Computed values

1. BeCd2Zn2Te5 (#44): TPSS theoretical bandgap 1.4 eV
2. KLiTl2O2 (#8): EV93 theoretical E_g (direct) 2.156 eV